{"formula": "CdZn3Se2Te2", "sg": "R3m", "case": "+2.25% uniaxial strain along [11-20], other dimensions held", "xc": "r2SCAN", "softest optical mode frequency at q = 0 (negative if unstable) [1/cm]": 29.36}
{"formula": "CGe₂Si₅", "sg": "P3m1, #156", "xc": "r2SCAN", "softest optical mode frequency at q = 0 (negative if unstable) [1/cm]": 78.03}
{"formula": "SnNi₂", "sg": "Fd3̄m, #227", "xc": "HSE06", "softest optical mode frequency at q = 0 (negative if unstable) [1/cm]": -42.44}
{"formula": "YScO₂", "sg": "R3̄m, #166", "case": "in the LaYO₂ lattice", "xc": "MACE-MPA-0 (machine-learned potential)", "softest optical mode frequency at q = 0 (negative if unstable) [1/cm]": -262.6}
{"formula": "ZnW₂O₄", "sg": "Fd3̄m, #227", "case": "-2.25% (111) biaxial strain, out-of-plane dimension fixed", "xc": "PET-MAD-S 1.6 (machine-learned potential)", "softest optical mode frequency at q = 0 (negative if unstable) [1/cm]": -517.4}
{"formula": "SnCdO₃", "sg": "R3c, #161", "xc": "PET-OMAD-S (machine-learned potential)", "softest optical mode frequency at q = 0 (negative if unstable) [1/cm]": 101.5, "directionally averaged lattice thermal conductivity κL at 300 K [W/(m·K)]": 6.014, "basal-plane (⊥ c) lattice thermal conductivity at T = 300 K [W/(m·K)]": 6.315, "lattice thermal conductivity parallel to c (300 K) [W/(m·K)]": 5.413, "directionally averaged lattice thermal conductivity at 300 K without isotope scattering [W/(m·K)]": 6.069}
{"formula": "SnSrS₃", "sg": "Pnma, #62", "xc": "PBEsol", "softest optical mode frequency at q = 0 (negative if unstable) [1/cm]": 44.63}
{"formula": "MoTa₂Si", "sg": "P4₂/mmc, #131", "xc": "PBEsol", "softest optical mode frequency at q = 0 (negative if unstable) [1/cm]": 86.65, "phonon contribution to the basal-plane electrical resistivity at 300 K [μΩ-cm]": 45.37, "c-axis electron-phonon resistivity at 300 K [μΩ-cm]": 45.59, "electron-phonon coupling strength λ": 0.449, "mean free path of electrons at 300 K [nm]": 5.261}